Within HSE, Pd<sub>2</sub>MgCa<sub>2</sub> [Immm, No. 71] (r²SCAN geometry, a < b < c setting) is found to have a ballistic conductance per unit area across the (001) plane of 0.445 ×10¹⁵ S/m², a ballistic conductance per unit area across the (100) plane of 0.538 ×10¹⁵ S/m², a ballistic conductance per unit area across the (010) plane of 0.514 ×10¹⁵ S/m², a ballistic conductance per unit area across the (110) plane of 0.548 ×10¹⁵ S/m², a ballistic conductance per unit area across the (101) plane of 0.554 ×10¹⁵ S/m² and a ballistic conductance per unit area across the (011) plane of 0.512 ×10¹⁵ S/m². Ni<sub>4</sub>Hf<sub>3</sub>Ge<sub>4</sub> [Immm, No. 71] (r²SCAN geometry, a < b < c setting) was studied in HSE, where its ballistic conductance per unit area across the (111) plane equals 0.243 ×10¹⁵ S/m².